r²SCAN run on ZrSe3 [P2_1/m, monoclinic], Co replacing Se (site 2 of 3), 1 in 24 (remark: doubtful: it includes the strain energy of another functional's geometry) finished: substitution energy E_sub = 1.1 eV
MACE-MPA-0 (machine-learned potential) run on Pt2Al3 [P-3m1], Ru substituting for Pt, 1 in 18 finished: substitution energy E_sub = 1.0 eV
DFT-LDA run on CuNiTi4 [P4/mmm, tetragonal], Zn replacing Ni, 1 in 4 (remark: doubtful: it includes the strain energy of another functional's geometry) finished: substitution energy E_sub = 0.6 eV
GAM run on Au3Rb2CsAs2 [R-3m, rhombohedral], Zn replacing Au, 1 in 12 (remark: doubtful) finished: substitution energy E_sub = 1.1 eV